First-principles data

trigonal ordered Mg0.5Zn0.5O (P3m1), at a (0001) biaxial strain of +2.4% | HSE06@PBE | calculated max. energy gap near E_F: 3.422 eV | calculated occupied-unoccupied gap: 3.422 eV [measured: Mg0.5Zn0.5O (alloy): band gap 4.5 eV (film)]
rhombohedral SnCd2GeO6 (R3) | DFT (PBEsol) | E_form: -1.45 eV per atom
MoP (P-6m2) | PW91 (remark: doubtful: it includes the strain energy of another functional's geometry) | E_form: -0.67 eV per atom
Au5Sn (R32) | DFT (PBE) | electronic density of states near the Fermi level (within about 0.4 eV): 0.270 states/eV per atom
orthorhombic Zr2TaCo2Si3 (zirconium tantalum cobalt silicide) (Cmc21) | DFT (PBE) | electronic density of states near the Fermi level (within about 0.4 eV): 0.647 states/eV per atom
rhombohedral TlSbPBr (R3m), (11-20)-oriented surface, slab thickness = 4.0 Å | DFT-LDA | CBM depth below vacuum: 3.87 eV
rhombohedral intermetallic W6Mo (R-3) | PW91 | electronic density of states near the Fermi level (within about 0.2 eV): 0.461 states/eV per atom
β-trisilicon tetranitride, neutral oxygen at an interstitial site, Si-rich limit, 28-atom supercell | DFT (PBEsol) (remark: doubtful: it includes the strain energy of another functional's geometry) | formation enthalpy: 1.43 eV
lautite (CuAsS) (Pnma), (010) surface, 7.5 Å film | WC | electronic density of states near the Fermi level (within about 0.2 eV): 0.309 states/eV per atom
trigonal Al4TeSeS2 (P3m1), tin replacing aluminum (site 3 of 4), 1/16 substitution | DFT-LDA | ΔE_sub: 1.79 eV
AuGaAl (I-4m2), Si substituting for Ga, under +4.5% of biaxial strain in the (001) plane, 1 in 8 | DFT (PBEsol) | electronic density of states near the Fermi level (within about 0.4 eV): 0.293 states/eV per atom
orthorhombic SnSi2CGe2 (Imm2) | PET-OMAD-S (machine-learned potential) | lowest zone-center optical phonon frequency (negative if imaginary): 96.39 cm^-1